Compound & Symmetry & System & Functional & Remark & Surface energy [J m⁻²] \\
\hline
ordered In0.6Ga0.4Te & I4/mmm & (110) surface plane, t_film = 9.1 Å & PET-OMat-S (machine-learned potential) & - & 0.13 \\
TiZr2GeO8 & Imm2 & (100) surface plane, t_film = 9.9 Å & LDA+U & doubtful: it includes the strain energy of another functional's geometry & 1.29 \\